Computed values

Task: estimate the DFT-r2SCAN result for a (0001)-oriented surface of Sc4Pt2Ag in R-3m (slab thickness = 7.4 Å).
Answer: surface energy σ 1.1 J/m²

Q: What does DFT-r2SCAN give for oxygen-site phosphorus (PO) (3-fold site) in Zr3GeO8 in Fmm2 (on 1 of 16 sublattice sites)?
A: The net spin magnetisation per cell is 1 μ_B and the largest single-site spin moment (m_max) is 0.337 μ_B.

Task: estimate the PET-OMat-S (machine-learned potential) result for Na3Bi in P-3c1.
Answer: mean atomic volume 32 Å^3/atom

Q: What does DFT-r2SCAN give for a (001)-oriented surface of PtCu2 in I41/amd (slab thickness = 16.7 Å)?
A: The ⟨dNN⟩ is 2.586 Å, the height difference between the highest and lowest nuclei in the film is 14.81 Å and the min. internuclear distance is 2.569 Å.

Q: What does MACE-MPA-0 (machine-learned potential) give for the (10-10) surface of MnFe in P-3m1 (4.2 Å film)?
A: The surface energy σ is 2.6 J/m².

Q: What does DFT-r2SCAN give for SrZnC2N4 in P21/m?
A: The lattice parameter along the a axis is 3.601 Å, the cell parameter along the b axis is 6.366 Å and the c-axis lattice parameter is 10.14 Å.

Task: estimate the PBEsol+SOC result for terbium oxide telluride in I4/mmm.
Answer: density of states within about 0.2 eV of the Fermi energy 2.698 states/eV per atom, largest single-site spin moment (m_max) 5.720 μ_B and maximum magnitude of the site-projected orbital moment 1.773 μ_B

Task: estimate the DFT-PBEsol result for a neutral hafnium-site vacancy (VHf) (3-fold site) in Hf2Zr2N3 in R3m (pure-element reservoirs, 28-atom supercell).
Answer: defect formation enthalpy ΔHf 3.4 eV

Q: What does PET-OMAD-S (machine-learned potential) give for Al5AsSe4 in Immm?
A: The Voigt–Reuss–Hill shear modulus is 32.56 GPa, the Hill Young's modulus EH is 83.70 GPa, the isotropic Poisson ratio (VRH) is 0.285, the aggregate compressional wave velocity VP is 4.876 km/s, the isotropic aggregate VS is 2.672 km/s and the Debye temperature ΘD from the average sound velocity is 331.6 K.

Task: estimate the DFT-r2SCAN result for TaNbNi2Al4 in Cm.
Answer: density of states within about 0.2 eV of the Fermi energy 0.714 states/eV per atom

Q: What does r2SCAN+SOC give for a (001)-oriented surface of Hf4TaN4 in I4/m (slab thickness = 9.1 Å)?
A: The computed energy band gap is 0.0 eV.

Task: estimate the DFT (LDA) result for oxygen-site sulfur (SO) in Ru4Cu3O12 in Im-3 (on 1 of 24 sublattice sites).
Answer: density of states within about 0.4 eV of the Fermi energy 0.729 states/eV per atom

Task: estimate the DFT-HSE06 result for neutral helium at an interstitial site (He_i) in Nb2Ni2GeSi in P4mm (24 atoms per supercell).
Answer: density of states within about 0.4 eV of the Fermi energy 0.488 states/eV per atom

Task: estimate the DFT-PBEsol result for tin-site titanium (TiSn) in Ba3ScSn2O9 in P-3m1 (on 1 of 6 sublattice sites) (remark: doubtful).
Answer: substitution energy -4.6 eV

Q: What does HSE12 give for niobium-site scandium (ScNb) in trilithium niobate in I-43m (on 1 of 4 sublattice sites)?
A: The computed max. energy gap near EF is 3.547 eV, the computed highest occupied to lowest unoccupied eigenvalue gap is 1.646 eV, the net spin magnetisation per cell is 2 μ_B and the largest single-site spin moment (m_max) is 0.616 μ_B.

Task: estimate the DFT-r2SCAN result for niobium-site lead (PbNb) in Cr3Si-type Nb3Pt (on 1 of 24 sublattice sites).
Answer: substitution energy 1.2 eV

Task: estimate the SOGGA11-X result for a neutral F interstitial in Cs2OsO2F4 in C2/m (36-atom cell).
Answer: computed highest occupied to lowest unoccupied eigenvalue gap 2.185 eV, net spin magnetisation per cell 1 μ_B and largest single-site spin moment (m_max) 0.910 μ_B

Q: What does DFT-PBEsol give for a 2D form of Nb2RhS6?
A: The density of states within about 0.4 eV of the Fermi energy is 0.379 states/eV per atom.

Q: What does MS0 give for In2Ga6AsPSb6 in Imm2 (remark: doubtful: it includes the strain energy of another functional's geometry)?
A: The InGa3PSb3–InGa3AsSb3 mixing energy (Amm2 endmembers as reference) is 0.441 meV per atom.

Task: estimate the DFT-r2SCAN result for CoNi3Cu2 in P-3m1.
Answer: ΔHf 0.0 eV atom⁻¹

Q: What does PET-OMat-S (machine-learned potential) give for TiNiAl5 in P4/mmm?
A: The mean atomic volume is 15 Å^3/atom.

Task: estimate the DFT (LDA) result for a 2D form of VSn2S4Se2 in C2/m (1-layer).
Answer: workfunction 6.0 eV

Q: What does DFT-PBEsol give for the neutral yttrium self-interstitial (Y_i) in Y2RuPt3Ga4 in P-4m2 (30 atoms per supercell)?
A: The maximum change in position of a host atom is 1.595 Å.

Q: What does DFT-r2SCAN give for a (001)-oriented surface of Au6Sn2Bi in C2/c (slab thickness = 14.0 Å)?
A: The density of states within about 0.2 eV of the Fermi energy is 0.331 states/eV per atom.